Computed values

CoCuAl [P3m1] was studied in MACE-MPA-0 (machine-learned potential), where its compression modulus equals 137 GPa. N₈Si₃Zr₃ [P-6, No. 174] was studied in PET-OMat-S (machine-learned potential), where its compression modulus equals 130 GPa. Within rev-vdW-DF2, CdHg₄S₅ [I-4m2, No. 119] is found to have a compression modulus of 54 GPa. defect chalcopyrite cadmium thiogallate [I-4, No. 82] was studied in AM05, where its compression modulus equals 38 GPa. CoNiRu₂ [R-3m, No. 166] was studied in MACE-MPA-0 (machine-learned potential), where its compression modulus equals 243 GPa. Within rSCAN, B1 indium nitride is found to have a compression modulus of 187 GPa. Measurements on InN (Fm-3m) find a bulk modulus of 170 GPa (rocksalt). InAl2AsSb2 [P3m1] was studied in LDA, where its compression modulus equals 56 GPa. Within PET-OMat-S (machine-learned potential), face-centered cubic nickel is found to have a compression modulus of 207 GPa. Measurements on it find a bulk modulus of 177.3 GPa (293 K, unmagnetised, soft). MoO₉W₂ [P4/mmm, No. 123] was studied in PET-OMat-S (machine-learned potential), where its compression modulus equals 211 GPa. cubic CsSnI3 [Pm-3m] was studied in r2SCAN, where its compression modulus equals 18 GPa. Within SevenNet-l3i5 (machine-learned potential), As₃Ga₄In₄P₅ [Cm, No. 8] is found to have a compression modulus of 59 GPa. Al₆Ni₅Rh [P4/mmm, No. 123] was studied in MACE-MPA-0 (machine-learned potential), where its compression modulus equals 176 GPa. AlAs₃GaIn [Pmm2, No. 25] was studied in PET-OMat-S (machine-learned potential), where its compression modulus equals 57 GPa. Hg₄MgS₅ [I-4m2, No. 119] (lattice parameters set to CdHg₄S₅ values) was studied in PBEsol, where its compression modulus equals 54 GPa. Within LDA, AgLiPtSn [F-43m, No. 216] is found to have a compression modulus of 126 GPa. Within PBE, cubic titanium carbide is found to have a compression modulus of 254 GPa. When TiC (Fm-3m) is measured, the bulk modulus is 241 GPa (single crystal, 298 K).